Simulation summary

We ran r2SCAN on r2SCAN+rVV10 geometries on a surface Ir atom (bonded to 9 Ir, and to F of the adsorbate; level with the adsorbate-free surface's top heavy atom; one of 2 alike) beside reacted XeF2 (split into Xe (on Ir) and 2 × F (on Ir)) on pristine Ir(111) (coverage 0.98 per nm²) (remark: other products may be lower) and found that its ground-state Bader charge of Ir is 0.32 e and its Bader charge on Ir in the core-hole state, including the charge of the hole is 0.13 e.